First-principles data

Task: estimate the PBEsol result for C1 Ge13 Si2 (space group P3m1).
Answer: density of states within about 0.4 eV of the Fermi level 0.089 states/eV per atom

Q: What does HSE06+D3(BJ) give for S2 Se6 Sn3 Ta1 (space group P3m1) (at 1.5 GPa)?
A: The density of states within about 0.4 eV of the Fermi level is 0.143 states/eV per atom.

Q: What does SCAN+rVV10 give for UNi2Ge2 (space group I4/mmm) (+2% biaxial strain in the (100) plane)?
A: The density of states within about 0.4 eV of the Fermi level is 1.639 states/eV per atom and the largest spin moment on one atom is 2.236 μB.

Q: What does TM give for Ni3 P4 Pd1 Ti2 Zr1 (space group Pm) (+3% biaxial strain in the (001) plane)?
A: The density of states within about 0.4 eV of the Fermi level is 0.463 states/eV per atom.

Q: What does PBEsol give for Co1 Fe3 Ni7 Pt1 (space group Pmmm) (-0.5% biaxial strain in the (001) plane)?
A: The density of states within about 0.4 eV of the Fermi level is 0.849 states/eV per atom, the spin polarisation near the Fermi level is -55.27 %, the largest spin moment on one atom is 2.887 μB, the energy relative to the unstrained cell is 0.508 meV/atom and the mean in-plane stress, positive in tension is -1.482 GPa.

Task: estimate the LDA result for In2 Pb3 S3 Te3 (space group R3m).
Answer: density of states within about 0.4 eV of the Fermi level 0.288 states/eV per atom

Task: estimate the r2SCAN+rVV10 result for C2 Ge2 Si3 (space group R3m) (at 4.5 GPa).
Answer: density of states within about 0.4 eV of the Fermi level 0.138 states/eV per atom

Task: estimate the BEEF-vdW result for Ba2RuNbO6 (space group P4/mmm) (P4/mmm order with 33% unlike pairs).
Answer: density of states within about 0.4 eV of the Fermi level 0.297 states/eV per atom, spin polarisation near the Fermi level -27.65 % and largest spin moment on one atom 0.813 μB

Task: estimate the optB88-vdW result for P1 Pd2 (space group Cmc21).
Answer: density of states within about 0.4 eV of the Fermi level 0.365 states/eV per atom

Q: What does r2SCAN+rVV10 give for Ga1 In3 Pd1 Sr1 (space group Cm)?
A: The density of states within about 0.4 eV of the Fermi level is 0.362 states/eV per atom.

Q: What does r2SCAN-L give for As1 Hf2 Mg2 Sb1 (space group Cmcm) (+1% biaxial strain in the (001) plane)?
A: The density of states within about 0.4 eV of the Fermi level is 0.424 states/eV per atom.

Q: What does r²SCAN give for C4 Si1 Tl4 (space group P63mc)?
A: The density of states within about 0.4 eV of the Fermi level is 0.182 states/eV per atom, the shear modulus (Hill average) is 26.68 GPa, the Young's modulus (Hill average) is 72.05 GPa, the elastic constant C11 is 144.1 GPa, the elastic constant C12 is 94.42 GPa and the elastic constant C13 is 40.43 GPa.

Q: What does r²SCAN give for Au1 Y1 Zn1 (space group Pnma)?
A: The density of states within about 0.4 eV of the Fermi level is 0.605 states/eV per atom.

Task: estimate the r2SCAN+rVV10 result for Bi1 Fe1 O4 (space group I41/a) (at 6 GPa).
Answer: density of states within about 0.4 eV of the Fermi level 0.208 states/eV per atom, spin polarisation near the Fermi level 34.85 % and largest spin moment on one atom 2.768 μB

Task: estimate the BEEF-vdW result for Y2Zn17 (space group R-3m) (+2.4% biaxial strain in the (0001) plane).
Answer: density of states within about 0.4 eV of the Fermi level 0.285 states/eV per atom, energy relative to the unstrained cell 8.869 meV/atom and mean in-plane stress, positive in tension 3.614 GPa

Task: estimate the PBEsol result for Co2 Fe1 In2 Ir2 Mn1 (space group P-4m2) (P-4m2 order with 67% unlike pairs).
Answer: density of states within about 0.4 eV of the Fermi level 0.717 states/eV per atom, spin polarisation near the Fermi level 0.31 %, largest spin moment on one atom 3.404 μB and energy relative to the P-4m2 order with 100% unlike pairs 56.07 meV/atom

Task: estimate the r²SCAN result for uranium diarsenide (space group Pnma) (+3.6% biaxial strain in the (100) plane, other dimensions held).
Answer: density of states within about 0.4 eV of the Fermi level 0.688 states/eV per atom, spin polarisation near the Fermi level 83.56 % and largest spin moment on one atom 2.053 μB
Experimentally, unstrained UAs2 (P4/nmm) has an ordered moment of 1.61 μB (for U, neutron diffraction).

Q: What does PBEsol give for Al6 Fe8 Ga1 In1 (space group Fmmm) (spins ferromagnetic)?
A: The density of states within about 0.4 eV of the Fermi level is 1.132 states/eV per atom, the spin polarisation near the Fermi level is -60.04 % and the largest spin moment on one atom is 0.808 μB.

Q: What does r²SCAN give for Cu4 Ni2 Sb7 Sn1 (space group Pm)?
A: The density of states within about 0.4 eV of the Fermi level is 0.404 states/eV per atom.

Q: What does BEEF-vdW give for S1 Se6 Te1 Zr4 (space group P3m1)?
A: The density of states within about 0.4 eV of the Fermi level is 0.223 states/eV per atom.

Q: What does HSE06 give for Al4 Au1 Cu1 Hf6 (space group I4/mmm)?
A: The density of states within about 0.4 eV of the Fermi level is 0.566 states/eV per atom.

Q: What does PBEsol give for Cr4 In1 Ni1 Se8 (space group F-43m) (+0.75% uniaxial strain along [001]) (remark: doubtful)?
A: The density of states within about 0.4 eV of the Fermi level is 0.412 states/eV per atom, the spin polarisation near the Fermi level is 67.83 %, the largest spin moment on one atom is 2.842 μB, the energy relative to the unstrained cell is 0.228 meV/atom and the uniaxial stress, positive in tension is 0.482 GPa.

Q: What does rev-vdW-DF2 give for Mo1 Te4 V1 (space group P-3m1)?
A: The density of states within about 0.4 eV of the Fermi level is 0.365 states/eV per atom, the spin polarisation near the Fermi level is -14.15 % and the largest spin moment on one atom is 0.841 μB.

Q: What does r2SCAN+SOC give for Ir1 Rh8 Ru1 V2 (space group C2/m) (+3.6% shear strain between [100] and [010])?
A: The density of states within about 0.4 eV of the Fermi level is 0.890 states/eV per atom.

Q: What does SCAN give for Si8 Ti5 Zr3 (space group Pm)?
A: The density of states within about 0.4 eV of the Fermi level is 0.350 states/eV per atom.

Q: What does HSE06 give for RhCo3Ni2Ga6 (space group I4/mmm) (+1.5% biaxial strain in the (110) plane)?
A: The density of states within about 0.4 eV of the Fermi level is 0.224 states/eV per atom, the spin polarisation near the Fermi level is 5.89 % and the largest spin moment on one atom is 1.571 μB.

Q: What does WC give for Co1 Rh7 (space group I4/mmm)?
A: The density of states within about 0.4 eV of the Fermi level is 1.361 states/eV per atom and the largest spin moment on one atom is 1.724 μB.

Task: estimate the PBEsol+SOC result for Hf2 N4 Nb1 V1 (space group Cm).
Answer: density of states within about 0.4 eV of the Fermi level 0.279 states/eV per atom

Q: What does OFR2 give for Re4 V3 (space group R-3)?
A: The density of states within about 0.4 eV of the Fermi level is 0.682 states/eV per atom.

Task: estimate the HSE06 result for R-phase NiTi (space group P-3).
Answer: density of states within about 0.4 eV of the Fermi level 0.684 states/eV per atom

Q: What does r²SCAN give for MnPtBi2O8 (space group Cmmm)?
A: The density of states within about 0.4 eV of the Fermi level is 0.268 states/eV per atom, the spin polarisation near the Fermi level is 2.17 % and the largest spin moment on one atom is 2.985 μB.

Q: What does r²SCAN give for Cr8 Nb3 Zn1 (space group P3m1)?
A: The density of states within about 0.4 eV of the Fermi level is 0.846 states/eV per atom.